Computed values

| formula | space group | case | method | remark | result |
|---|---|---|---|---|---|
| ZrBrCl | P4/nmm | keeping the TiBrCl lattice | TPSS | - | density of states within about 0.2 eV of the Fermi energy 1.555 states/eV per atom |
| Ga2AlP3 | Cmc21 | Cmc21 order with 44% unlike pairs | HSE06@PBE | - | theoretical E_gap 2.31 eV |
| Zr3Cu2Zn | Fd-3m | P = 9 GPa | rSCAN | - | density of states within about 0.4 eV of the Fermi energy 0.916 states/eV per atom |
| Pb2InNbO6 | Amm2 | - | DFT-r2SCAN | - | V/N 14.5 Å³/atom |
| Ba3GeSe4 | Pm-3m | - | DFT-PBEsol | - | bulk modulus 43 GPa |
| GeSiCSn | Cm | uniaxial strain ∥ [001]: +1.5% | DFT-PBE | - | longest Si–X distance (X = first-shell neighbor) 1.865 Å |
| KVSb4 | Pnma | - | DFT-PBE | - | lattice constant a 8.698 Å; b lattice parameter 4.749 Å; lattice parameter c 17.62 Å |
| GaScO3 | R32 | - | DFT-PBEsol | - | ε_s 18.6 |
| Si5C3 | P-43m | - | DFT-PBEsol | - | D_calc 2.935 g/cm3; mean distance to the closest neighbouring atom 1.986 Å; lattice constant a 4.639 Å; Si-site bond length averaged over the 4 nearest neighbours 2.047 Å |
| Mo3Se5S | - | 2D sheet | DFT-r2SCAN | doubtful | ionization energy 5.74 eV |
| InAu3O2 | Pmma | uniaxial strain ∥ [001]: +2.25% | PET-OMat-S (machine-learned potential) | - | V/N 19.9 Å³/atom |
| CsAu | Pm-3m | uniaxial strain ∥ [111]: -1.5% | PET-OMAD-S (machine-learned potential) | - | E_strained − E_unstrained 0.706 meV/atom; uniaxial stress (+ tensile, − compressive) -0.424 GPa |